compound & space group & method & lattice constant a [Å] & lattice constant b [Å] & lattice constant c [Å] & density [g/cm³] & mean distance to the nearest neighbour [Å] & shortest distance from La to its first shell of neighbours [Å] \\
\hline
orthorhombic NaLaZr2O6 & #44 & GGA-PBE & 5.850 & 8.147 & 5.777 & 5.311 & 2.159 & 2.366 \\